Q: What does optB86b-vdW on r2SCAN geometries give for dissolved Mo in TaC [Fm-3m] (rich limits set by the pure elements or spontaneous vacancies, ignoring other compounds) (remark: not checked against measurements)?
A: The Ta-rich equilibrium activation enthalpy of interstitial diffusion, with its most stable site as the zero of energy is 10.44 eV and the C-rich equilibrium activation enthalpy of interstitial diffusion, with its most stable site as the zero of energy is 11.04 eV.

Task: estimate the r²SCAN result for dissolved Co in Zr [P63/mmc] (remark: this method missed its lab check; this route is in doubt).
Answer: equilibrium activation enthalpy of interstitial diffusion, with its most stable site as the zero of energy 0.36 eV

Q: What does optB86b-vdW on r2SCAN geometries give for Al solute in titanium diboride [P6/mmm] (rich conditions defined by equilibrium with the elemental solids or by vacancy formation energies falling to zero, other intermetallic or compound phases disregarded) (remark: not checked against measurements; may not be converged with the cell's size; this route is in doubt)?
A: The Ti-rich equilibrium activation enthalpy of interstitial diffusion, with its most stable site as the zero of energy is 8.59 eV and the B-rich equilibrium activation enthalpy of interstitial diffusion, with its most stable site as the zero of energy is 11.42 eV.

Q: What does optB86b-vdW on r2SCAN geometries give for dissolved Mn in Ta [Im-3m] (remark: the same calculation in r2SCAN missed its lab check; this route is in doubt)?
A: The equilibrium activation enthalpy of interstitial diffusion, with its most stable site as the zero of energy is 3.20 eV.

Q: What does PBEsol on r2SCAN geometries give for Ag solute in ditantalum nitride [P-31m] (rich conditions defined by equilibrium with the elemental solids or by vacancy formation energies falling to zero, other intermetallic or compound phases disregarded) (remark: not checked against measurements)?
A: The Ta-rich equilibrium activation enthalpy of interstitial diffusion, with its most stable site as the zero of energy is 5.64 eV and the N-rich equilibrium activation enthalpy of interstitial diffusion, with its most stable site as the zero of energy is 7.23 eV.

Task: estimate the PBEsol on r2SCAN geometries result for Ti solute in molybdenum mononitride [Pnma] (rich conditions defined by equilibrium with the elemental solids or by vacancy formation energies falling to zero, other intermetallic or compound phases disregarded) (remark: not checked against measurements; the perfect host can distort, which makes this less sure; this route is in doubt).
Answer: Mo-rich equilibrium activation enthalpy of interstitial diffusion, with its most stable site as the zero of energy 9.44 eV and N-rich equilibrium activation enthalpy of interstitial diffusion, with its most stable site as the zero of energy 10.51 eV

Q: What does PBEsol on r2SCAN geometries give for dissolved Co in Nb [Im-3m] (remark: the same calculation in r2SCAN missed its lab check)?
A: The equilibrium activation enthalpy of interstitial diffusion, with its most stable site as the zero of energy is 2.20 eV.

Task: estimate the RPBE on r2SCAN geometries result for dissolved Si in TaN [P-6m2] (rich limits set by the pure elements or spontaneous vacancies, ignoring other compounds) (remark: not checked against measurements).
Answer: Ta-rich equilibrium activation enthalpy of interstitial diffusion, with its most stable site as the zero of energy 7.66 eV and N-rich equilibrium activation enthalpy of interstitial diffusion, with its most stable site as the zero of energy 9.06 eV